Computed values

According to SCAN+rVV10, Sc2SiSe (R-3m) has a formation energy of -1.31 eV atom⁻¹. At the DFT-PBEsol level, lanthanum chromate(V) (LaCrO4) (C2/c, monoclinic) (remark: doubtful: it relaxed to a cell whose proportions differ from the given one's by over 8%) shows a formation energy of -2.68 eV atom⁻¹. At the DFT-PBEsol level, Mn3Fe4Co (P2/m, monoclinic) shows a formation energy of 0.08 eV atom⁻¹. At the DFT-r2SCAN level, MgCoSn (P4/nmm) (remark: doubtful) shows a formation energy of -0.04 eV atom⁻¹. At the PET-OMat-S (machine-learned potential) level, ZrAuGa (P6_3/mmc, hexagonal) shows a formation energy of -0.59 eV atom⁻¹. At the DFT-HSE06 level, Sc2Ti2MoAl3 (I-4m2) shows a formation energy of -0.39 eV atom⁻¹. According to vdW-DF3-opt2, diphosphorus triselenide (P2Se3) (P-3m1, trigonal) has a formation energy of 0.03 eV atom⁻¹. At the DFT-r2SCAN level, silica (SiO2) (C2/m, monoclinic) shows a formation energy of -2.86 eV atom⁻¹. Experiment gives SiO2 (α-tridymite) a formation enthalpy of -909.06 kJ/mol, or -3.1406 eV/atom (298 K). At the DFT-PBEsol level, IrCo12Ga3 (P4/mmm, tetragonal) shows a formation energy of -0.04 eV atom⁻¹. According to rVV10, C8H4Cr2Te8P2 (Cmce, orthorhombic) has a formation energy of 0.47 eV atom⁻¹. At the optB88-vdW level, tantalum digermanide (TaGe2) (Pnma, orthorhombic) (remark: doubtful: it includes the strain energy of another functional's geometry) shows a formation energy of -0.02 eV atom⁻¹. At the DFT-r2SCAN level, Ti3TaC3 (Cmcm, orthorhombic) shows a formation energy of -0.90 eV atom⁻¹. According to DFT-PBEsol, NdCuCoP2 (I-4m2, tetragonal) has a formation energy of -0.89 eV atom⁻¹. According to RPA@r2SCAN, PtCuAl2 (Imm2, orthorhombic) (remark: doubtful: it includes the strain energy of another functional's geometry) has a formation energy of -0.50 eV atom⁻¹. At the BLYP level, Fe5Pt3 (I4/mmm, tetragonal) (remark: doubtful: it includes the strain energy of another functional's geometry) shows a formation energy of -0.13 eV atom⁻¹. At the DFT-PBEsol level, Sr2SnZr3O9 (P4/mmm, tetragonal) shows a formation energy of -3.05 eV atom⁻¹.